clean Ru(10-10), etch step HF(g) → F (on 1 Ru) + H (on 3 Ru) (HF breaking its H-F bond), periodic surface cell, 0.92 nm² in area by r2SCAN+rVV10 (remark: r2SCAN+rVV10's magnetism here may be an artefact) -> zero-point correction to the activation barrier (from the adsorbed state) -0.17 eV
elementary step Ir(CH2CHCH2)3* → Ir(CH2CHCH2)2* + CH2CHCH2* on Ir(211) at an O precoverage of 7.7 nm⁻², slab area 1.82 × 10⁻¹⁴ cm² per cell by r2SCAN+rVV10//rev-vdW-DF2 (remark: the same calculation in rev-vdW-DF2 missed its lab check on clean surfaces' barriers) -> activation barrier from the adsorbed reactant 0.45 eV, energy of the transition state relative to the gas-phase reactant -2.18 eV
the reaction SiH3CH3* → CH3* + SiH3* on Si-terminated TaSi2(10-12) precovered with 6.5 I per nm², 1.53 nm² cell by optB88-vdW//rev-vdW-DF2 (remark: the same calculation in rev-vdW-DF2 missed its lab check on clean surfaces' barriers; the barrier may be far too high, as the path may not begin at the reactant's lowest pose; the surface itself rearranges; the search may have missed a lower arrangement of the layer; only an estimate, as no saddle converged; the clean surface's value is doubtful) -> energy of the transition state less that on the clean surface, both relative to the gas 1.37 eV
one H2S molecule on free-standing monolayer h-BN with a ten-atom hole (two fused rings) whose 8 rim atoms each carry one H, the relaxed defect's two sides differ, and one is called the upper, in its physisorption well on the upper side by r2SCAN+rVV10 -> height of its centre of mass above the sheet's mid-plane 1.99 Å, lateral distance of its centre of mass from the defect's centre 0.23 Å, angle between the line from the molecule's S to the mean of its H and the normal that points away from the sheet 65 degrees, Bader charge of the molecule 0.02 e, shortest distance from the molecule's H to the sheet's H 2.58 Å, shortest distance from the molecule's S to the sheet's H 2.90 Å
regular Hf-O bond near the interface of HfO2 on Ge(001), 1.8 Å into the amorphous HfO2 from interface 1, the upper (001) face of Ge against HfO2, total charge 0, reaction: among the atoms of Hf-O + H2O, a step that breaks Ge-Ge, O-Hf, O-Hf, Hf-O and O-H and forms Ge-O, Hf-O, Hf-O and O-H by r2SCAN+rVV10 + transition-state theory with a kT/h prefactor (remark: one path at one site in one model; a more direct path may be much lower; an end point may not be fully relaxed; the path dips below its start; r2SCAN's zero-point terms may not suit the hybrids; not checked against measurements) -> log10 of the zero-point-corrected forward rate per second (at 125 °C) -5.5, log10 of the zero-point-corrected forward rate per second (at 400 °C) 2.3
gallium nitride, Si incorporated on the N sublattice, charge q = 0, spin moment 1 μB, n_def = 1×10²⁰ cm⁻³, orientationally averaged by PBEsol (partly with r2SCAN force constants) + T-matrix and Boltzmann transport (remark: the same calculation in r2SCAN missed its lab check; leaves out scattering by the defect's spin or reorientation; the change in the bonds probably reaches beyond the atoms calculated; from a small supercell, whose images affect the defect strongly) -> lattice thermal conductivity at 300 K (free paths limited by boundaries to 20 nm) 14.2 W/(m K), lattice thermal conductivity at 300 K (free paths limited by boundaries to 100 nm) 28.0 W/(m K), lattice thermal conductivity at 300 K (free paths limited by boundaries to 1000 nm) 46.3 W/(m K)
the reaction CH3CHCH2* → CH2CHCH2* + H* on N/Ti-terminated TiN(100) by harmonic transition-state theory on optB88-vdW//rev-vdW-DF2 (remark: the same calculation in rev-vdW-DF2 missed its lab check on barriers) -> log10 of the forward rate constant in s⁻¹ (200 °C) 0.7, log10 of the forward rate constant in s⁻¹ (300 °C) 2.6, log10 of the forward rate constant in s⁻¹ (400 °C) 4.0, log10 of the backward rate constant in s⁻¹ (300 °C, per site at unit coverages) 5.2, log10 of the reaction probability per collision from the gas (300 °C) -8.8
gaseous EtCOOH, name: propionic acid by binary-encounter-Bethe (BEB) theory on G0W0 levels//ωB97X-D3(BJ) (remark: not checked against measurements) -> total electron-impact ionization cross section at 12 eV 0.0722 Å², total electron-impact ionization cross section at 15 eV 0.735 Å², total electron-impact ionization cross section at 20 eV 2.84 Å², total electron-impact ionization cross section at 30 eV 6.38 Å², total electron-impact ionization cross section at 50 eV 9.68 Å², total electron-impact ionization cross section at 70 eV 10.6 Å²
a-InGaZnO (In:Ga:Zn = 1:1:4), O atom (neighbours Zn at 1.96 Å (which has 4 O), Zn at 2.04 Å (4 O), Zn at 2.05 Å (4 O), In at 2.14 Å (5 O); 2.43 Å from the defect) at an O vacancy (charge +2; the missing O was bonded to 1 In and 3 Zn; nearest metals Zn at 1.8 Å, Zn at 2.0 Å, Zn at 2.2 Å, In at 2.4 Å and Ga at 3.5 Å), broadening of 1 eV, energy axis shifted so the ZnO peak matches experiment by r2SCAN with a full core hole (remark: not checked against measurements; a learned potential made the glass) -> peak cross-section of the O K-edge absorption (1st of 2 peaks) 1.27 Mb, peak cross-section of the O K-edge absorption (2nd of 2 peaks) 0.58 Mb
B-doped 4H-SiC (P6₃mc, 1.3×10²¹ cm⁻³, 2.78% of C sites substituted), uncharged dopants in a regular array, each on a quasi-cubic site next to 4 silicon atoms, r2SCAN lattice as before doping, 3m symmetry at the dopant, SOC ignored by HSE06 on r2SCAN geometries (remark: not checked against measurements; another form is close in energy, and other methods may prefer it; unreliable, as the coarse k-mesh may polarize the carriers falsely; its carriers are neither clearly free nor bound) -> spin splitting of the conduction band edge (minority minus majority) 0.011 eV
crystalline LaF3 (space group P-3c1), etch reaction LaF3(s) + 3 Htfac(g) → La(tfac)3(g) + 3 HF(g) (tfac = trifluoroacetylacetonate) by rev-vdW-DF2//r2SCAN+rVV10 (remark: only r2SCAN+rVV10 has a lab check's verdict) -> overall reaction energy per atom removed 3.28 eV
wurtzite Al0.67Sc0.33N(0001) capacitor with short-circuited Mo(110) electrodes, 8 cation planes thick, ordered alloy with zigzag chains of the rarer cation, bcc Mo strained to fit the film, abrupt single-domain model, with Ta in place of the metal of the electrode's first plane at its top interface, polarized toward the top interface, planes counted from the interface that the polarization points away from by r2SCAN+rVV10 (remark: not checked against measurements) -> mean cation Bader charge in cation plane 7 2.22 e, mean cation Bader charge in cation plane 8 1.97 e
Al(CH3)3* → Al(CH3)2* + CH3* over RhAl(110) terminated by Al and Rh, CH2CHCH2 precoverage 3.0 nm⁻², slab area 1.01 × 10⁻¹⁴ cm² per cell by RPBE//rev-vdW-DF2 (remark: the barrier may be too high, as the path starts above the reactants' lowest state; the saddle has no imaginary mode on a rigid slab; the layer rearranges into a higher form than its reference, and a lower one may exist; the reactant is unbound in this method, so this means little) -> activation barrier from the adsorbed reactant 0.82 eV
monoclinic HfO2(010) between W(110) electrodes, interstitial O (2.5 Å into the electrode from the electrode's outer plane; nearest its centre are O at 0.0 Å, W at 1.9 Å and W at 1.9 Å) in a stack by PBEsol on r2SCAN geometries (remark: atoms' shifts narrowly missed their lab check; one small model of the interface) -> initial-state W 4f binding-energy shift caused by the defect (one atom 3.4 Å from the defect's centre) 0.01 eV, initial-state W 4f binding-energy shift caused by the defect (mean over 2 atoms 3.5 Å from the defect's centre) 0.03 eV, initial-state W 4f binding-energy shift caused by the defect (mean over 3 atoms 3.7 Å from the defect's centre) 0.02 eV, initial-state W 4f binding-energy shift caused by the defect (one atom 3.8 Å from the defect's centre, the lower in value of 2 sorts there) 0.00 eV, initial-state W 4f binding-energy shift caused by the defect (one atom 3.8 Å from the defect's centre, the higher in value of 2 sorts there) 0.06 eV
dimer-reconstructed Si(100)-(2×1) surface with each dimer atom capped by one H, etch step Cl2(g) → Cl (held as an anion, near the surface but with no covalent bond to it) + Cl (on its neighbour Si), with the surface's Si-Si parted (the first reaction of Cl2 near the Si-Si back bond of (*Si)2(*SiH)SiCl), periodic surface cell, 1.18 nm² in area by r2SCAN+rVV10 (remark: not checked against measurements; a structure isn't fully relaxed) -> adsorption energy before reaction (negative if bound) -0.26 eV, reaction energy (from the separated reactants to the product) -0.49 eV
ZrO2 (polar orthorhombic, No. 29) doped with Ca and W on 3.12% and 3.12% of the cation sites respectively, cell relaxed to zero stress, single Zr30CaWO64 SQS, all units switched together via the tetragonal structure by LDA (remark: the same calculation in r2SCAN+rVV10 missed its lab check; real films switch at far lower fields) -> intrinsic coercive field from the path's steepest slope (forward) 9.6 MV/cm, intrinsic coercive field from the path's steepest slope (backward) 10.0 MV/cm
free-standing SnO2 in the rutile structure (P42/mnm, (110) slab, thickness = 4 cation layers), 2×1 cell, 3 O replaced by 2 N, done 1 times on each face per 43 Å² by r2SCAN+rVV10 (remark: not checked against measurements) -> surface stress along the cell's 6.40 Å edge (positive if tensile) 0.10 N/m, surface stress perpendicular to the cell's 6.40 Å edge (positive if tensile) 1.66 N/m, magnitude of the shear surface stress along the cell's 6.40 Å edge 0.52 N/m
amorphous InGaZnO4 (cooled at 270 K/ps), O atom (neighbours Zn at 2.06 Å (which has 5 O), In at 2.10 Å (6 O), Zn at 2.12 Å (5 O), In at 2.21 Å (6 O)), defect-free, quenched sample 6, 1 eV broadening, energy scale calibrated to ZnO's measured peak by r2SCAN with half a core hole (remark: such values missed their lab check; a learned potential made the glass) -> onset of the O K-edge absorption (where the cross-section reaches 0.25 Mb) 530.96 eV, centroid of the O K-edge absorption (over 528 to 548 eV) 538.75 eV, peak energy of the O K-edge absorption (1st of 3 peaks) 533.6 eV, peak energy of the O K-edge absorption (2nd of 3 peaks) 540.1 eV, peak energy of the O K-edge absorption (3rd of 3 peaks) 544.9 eV
zirconium disilicide (space group Cmcm), random distribution of Si on the Zr sublattice, defect-to-lattice-site ratio 5.9:100, corresponding to 18% of the zirconium positions by GGA-PBEsol (remark: many defects may have changed form on relaxing; not fully relaxed) -> shortest distance from Zr to the nearest Zr 3.43 Å, shortest distance from Zr to the nearest Si 2.63 Å, shortest distance from Si to the nearest Si 2.26 Å
reaction AlCl3* → AlCl2* + Cl* on Al-terminated γ-TiAl(110) precovered with 6.6 I per nm², slab area 1.37 × 10⁻¹⁴ cm² per cell by harmonic transition-state theory on r2SCAN+rVV10//rev-vdW-DF2 (remark: the same calculation in rev-vdW-DF2 missed its lab check on clean surfaces' barriers; the barrier may be far too high, as the path may not begin at the reactant's lowest pose; the surface itself rearranges; may include a further rebuilding of the surface; any barrier to entering the layer is left out; the slab's lower magnetic state isn't used; may be too fast, as any rise to the separated fragments isn't counted) -> log10 of the reaction probability per collision from the gas (300 °C, if the layer doesn't block it) -5.6
(-111) facet of monoclinic HfO2 hydroxylated to 2.3 terminal and 2.3 bridging OH sites per nm², band of the C-C stretch of CH3 bonded to C (one mode per cell) at the reacting site after the step O-H* + ZnEt2 → O-ZnEt* + C2H6, computational cell 1.3 nm² in area by GGA-PBEsol (remark: the product may have lower forms) -> mean length of the stretching bonds 1.530 Å
bare alpha-Al2O3 (1-102), surface Al atom (bonded to 5 O, and to N of the adsorbate; 0.2 Å below the adsorbate-free surface's top heavy atom) beside intact adsorbed pyridine, coverage = 0.82/nm2 by PBEsol ΔSCF on r2SCAN+rVV10 geometries -> core-level Al 2p3/2 binding-energy shift (relative to the substrate's own line) -0.09 eV
surface reaction MoCl5_ad → MoCl4_ad + Cl_ad on Si-terminated MoSi2(112) (tetragonal phase) in the presence of 5.6 coadsorbed I per nm², slab area 1.24 × 10⁻¹⁴ cm² per cell by rev-vdW-DF2 (remark: this method missed its lab check on clean surfaces' barriers; the surface itself rearranges; the layer rearranges into a higher form than its reference, and a lower one may exist; the search may have missed a lower arrangement of the layer; any barrier to entering the layer is left out) -> energy of the transition state relative to the gas-phase reactant -0.78 eV
a-InGaZnO (In:Ga:Zn = 1:4:1), O atom (bonded to 2 In and 2 Ga; to 1 In and 2 Ga without the defect; 2.62 Å from the defect) at an O vacancy with one H 2.6 Å away (charge -1; as H on metal; the missing O was bonded to 1 In and 2 Ga; the metals nearest to the vacant site are Ga at 1.4 Å, In at 1.9 Å, Ga at 2.1 Å, Zn at 3.1 Å and Ga at 3.4 Å) by r²SCAN (remark: not checked against measurements; a learned potential made the glass; metals trap two of the electrons, and in HSE06 such forms are almost never as stable as charge +1; without the cell's charged background, about 0.2 eV higher per unit of positive charge; with the core hole its sign may differ) -> initial-state O 1s binding-energy shift (relative to its element's mean in the defect-free film) -0.44 eV, initial-state O 1s binding-energy shift (relative to the same atom without the defect) -0.22 eV